First-principles data

Na2CuPS4 (I-4, No. 82) by r²SCAN → conduction-band density-of-states effective mass 4.5 mₑ, Nc at 300 K 2.4e+20 cm^-3, energy separation between the two lowest conduction bands 0.39 eV, effective mass of holes 3.7 mₑ, hole DOS mass mdh 8.7 mₑ, VB effective density of states at 300 K 6.4e+20 cm^-3
KLuSiS4 (P2_1, No. 4) by r²SCAN → conduction-band density-of-states effective mass 2.2 mₑ, Nc at 300 K 8.3e+19 cm^-3, energy separation between the two lowest conduction bands 0.35 eV, effective mass of holes 2.2 mₑ, hole DOS mass mdh 3.6 mₑ, VB effective density of states at 300 K 1.7e+20 cm^-3
Zn2As2O7 (C2/c, No. 15) by r²SCAN → conduction-band density-of-states effective mass 0.34 mₑ, Nc at 300 K 5e+18 cm^-3, energy separation between the two lowest conduction bands 1.94 eV, effective mass of holes 1.5 mₑ, hole DOS mass mdh 2.1 mₑ, VB effective density of states at 300 K 7.5e+19 cm^-3
C6H13NO4 (P2/c, No. 13) by r2SCAN+rVV10 → conduction-band density-of-states effective mass 8.0 mₑ, Nc at 300 K 5.7e+20 cm^-3, energy separation between the two lowest conduction bands 0.05 eV, effective mass of holes 2.1 mₑ, hole DOS mass mdh 5.9 mₑ, VB effective density of states at 300 K 3.6e+20 cm^-3